Cs3B6H12Se4Br in P6_3mc, point defect B_{Se}, Wyckoff site 6c, atomic coordinates 0.23, 0.77, 0.6
functional: r2SCAN with HSE06 band edges
unpaired electron count at charge +1: 0.00
unpaired electron count at charge 0: 1
unpaired electron count at charge -1: 0.00

SrMgSbF in P4/nmm, point defect La_{Sr}
functional: r2SCAN with HSE06 band edges
remark: further charges may be stable
unpaired electron count at charge +1: 0.00
unpaired electron count at charge 0: 1

Cu2MoSe4 in P-42m, point defect Mo_{Se}
functional: r2SCAN+rVV10 with HSE06 band edges
unpaired electron count at charge 0: 2
unpaired electron count at charge -1: 1

MgCd2ZnO4 in Imma, point defect V_{Cd}, crystallographic site 4a located at 0, 0, 0
functional: r2SCAN with HSE06 band edges
unpaired electron count at charge -1: 1
unpaired electron count at charge -2: 0.00

alpha-Si3N4, point defect Rh_{Si}, Wyckoff site 6c, atomic coordinates 0.08, 0.51, 0
functional: r2SCAN with HSE06 band edges
unpaired electron count at charge +1: 0.00
unpaired electron count at charge 0: 1
unpaired electron count at charge -2: 1
unpaired electron count at charge -3: 0.00

Sr3ZnPdO6 in R-3c, point defect V_{O}
functional: r2SCAN with HSE06 band edges
unpaired electron count at charge +2: 0.00
unpaired electron count at charge +1: 1
unpaired electron count at charge 0: 0.00
unpaired electron count at charge -1: 1

ordered AlSb0.125As0.875 in F-43m, point defect V_{Sb}
functional: r2SCAN with HSE06 band edges
remark: further charges may be stable
unpaired electron count at charge +3: 0.00
unpaired electron count at charge +1: 0.00
unpaired electron count at charge 0: 1
unpaired electron count at charge -1: 0.00

Sr2Hf3O8 in C2/m, point defect Sr_{i}
functional: r2SCAN with HSE06 band edges
remark: further charges may be stable
unpaired electron count at charge +2: 0.00
unpaired electron count at charge +1: 1